{"compound": "SrScAs", "space_group": "P4/nmm, No. 129", "method": "r²SCAN+D3(BJ)-ATM", "DOS near E_F (about ±0.2 eV) [states/eV per atom]": 0.655}
{"compound": "MnNb₂S₆", "space_group": "C2/m, No. 12", "system": "2D slab, 1-layer", "method": "HSE06", "remark": "not the ground state", "DOS near E_F (about ±0.2 eV) [states/eV per atom]": 0.185, "spin polarization near the Fermi level [%]": -80.37, "highest spin moment of any atom [Bohr magnetons]": 3.516}
{"compound": "In₂AlSb₃", "space_group": "Pmmn, No. 59", "system": "(100)-oriented surface, 7.5 Å thick film", "method": "LDA", "DOS near E_F (about ±0.2 eV) [states/eV per atom]": 0.448}
{"compound": "Rh", "system": "(0001) film, about 13 Å thick", "method": "EV93", "DOS near E_F (about ±0.2 eV) [states/eV per atom]": 1.756}
{"compound": "CaTi₂Ir₂", "space_group": "I4/mmm, No. 139", "system": "(100)-oriented surface, 8.4 Å thick film", "method": "PBEsol", "DOS near E_F (about ±0.2 eV) [states/eV per atom]": 1.021}
{"compound": "Y₄AuCu₂Zn", "space_group": "R3̄m, No. 166", "method": "r²SCAN+SOC", "DOS near E_F (about ±0.2 eV) [states/eV per atom]": 0.602}
{"compound": "Ba2Bi", "space_group": "I4/mmm", "system": "(100) surface, 10.4 Å film", "method": "PBEsol", "DOS near E_F (about ±0.2 eV) [states/eV per atom]": 0.719}
{"compound": "Pd2AuSn4", "space_group": "R-3m", "system": "(10-11) surface, 7.5 Å film", "method": "r²SCAN+SOC", "DOS near E_F (about ±0.2 eV) [states/eV per atom]": 0.354}
{"compound": "MnFeHfSi₂", "space_group": "I4̄m2, No. 119", "system": "(100)-oriented surface, 3.7 Å thick film", "method": "HLE17", "DOS near E_F (about ±0.2 eV) [states/eV per atom]": 0.973, "spin polarization near the Fermi level [%]": -37.26, "highest spin moment of any atom [Bohr magnetons]": 3.404}
{"compound": "Ni₆In₂C", "space_group": "Fm3̄m, No. 225", "system": "(111)-oriented surface, 17.3 Å thick film", "method": "HISS", "DOS near E_F (about ±0.2 eV) [states/eV per atom]": 0.391}
{"compound": "fluorite-type NiSi₂", "method": "PBEsol", "DOS near E_F (about ±0.2 eV) [states/eV per atom]": 0.298, "mean magnitude of the group velocity on the Fermi surface [10⁵ m/s]": 6.563}
{"compound": "ScTi₄In₅", "space_group": "P4/mmm, No. 123", "system": "(101)-oriented surface, 11.9 Å thick film", "method": "r2SCAN", "remark": "doubtful", "DOS near E_F (about ±0.2 eV) [states/eV per atom]": 0.527, "spin polarization near the Fermi level [%]": -3.55, "highest spin moment of any atom [Bohr magnetons]": 1.454}
{"compound": "P", "space_group": "P3̄m1, No. 164", "method": "HSE06+D3(BJ)", "DOS near E_F (about ±0.2 eV) [states/eV per atom]": 0.118}
{"compound": "MgPdGa", "system": "(10-10) film, about 8 Å thick (on the ordered crystal's own axes), with In for the outermost Ga", "method": "HSE06", "DOS near E_F (about ±0.2 eV) [states/eV per atom]": 0.341}
{"compound": "Ti₂Cr₂CN₃", "space_group": "R3̄m, No. 166", "method": "r2SCAN", "DOS near E_F (about ±0.2 eV) [states/eV per atom]": 0.460, "spin polarization near the Fermi level [%]": 31.91, "highest spin moment of any atom [Bohr magnetons]": 2.351}
{"compound": "LaGa₃", "space_group": "C2/m, No. 12", "system": "(001)-oriented surface, 13.9 Å thick film", "method": "HSE06", "DOS near E_F (about ±0.2 eV) [states/eV per atom]": 0.267}